DFT results

crystal; symmetry; theory; computed band gap [eV]
Mn2FeAs; Pmmm; r2SCAN; 0.00